When SrCaAl4Po8 in P422 is calculated with TASK, the electron effective mass is 0.29 m_e.

We ran r²SCAN+rVV10 on a sheet of Ga2SeS in Pm (1 layer) and found that its EA is 3.57 eV.

When the hexagonal CaHg2 (11-20) surface in P6/mmm (12.2 Å thick) is calculated with BLYP (remark: doubtful), the DOS within ~0.2 eV of E_F is 0.554 states/eV per atom.

When a neutral Br vacancy (VBr) in a sheet of H3OBr (35-atom supercell) is calculated with HISS (remark: doubtful), the EA is 2.75 eV.

We ran PBEsol on a neutral P vacancy (Vac(P)) in triclinic MgMnVP2O8F2 in P-1 (30-atom supercell) and found that its computed widest gap in the density of states around E_F is 0.803 eV and its computed ε(lowest unoccupied) − ε(highest occupied) is 0.209 eV.

We ran SG4 on a (100) film of PdCu3 (thickness ≈ 7 Å, Li substituted for the outermost Cu) and found that its computed band-gap energy is 0.00 eV.

We ran HSE06 on a neutral Sb-on-Se antisite in Cu3SbSe4 in P-43m (32-atom cell, from the pure elements) (remark: doubtful: it includes the strain energy of another functional's geometry) and found that its formation energy E_f is 1.45 eV.

When tetragonal Rh2Co12NiPt in I4/mmm is calculated with PET-OMat-S (machine-learned potential), the isotropic shear modulus μ (Hill approximation) is 88.04 GPa, the Hill-averaged Young's modulus is 221.3 GPa, the highest Γ-point phonon frequency of the simulation cell is 255.1 cm⁻¹, the RhCo6Pt–RhCo6Ni mixing energy (P4/mmm endmembers as reference) is 2.145 meV atom⁻¹, the Poisson's ratio (Voigt–Reuss–Hill average) is 0.257 and the v_L (polycrystal) is 5.101 km s⁻¹.